{"compound": "yttrium orthoaluminate", "space_group": "Pnma, #62", "method": "G0W0 from r2SCAN, before the exciton", "theoretical G₀W₀ quasiparticle gap (excitonic effects neglected) [eV]": 8.37}
{"compound": "Hg2BeTe3", "space_group": "Cmc21", "method": "G0W0 from r2SCAN, before the exciton", "theoretical G₀W₀ quasiparticle gap (excitonic effects neglected) [eV]": 1.35}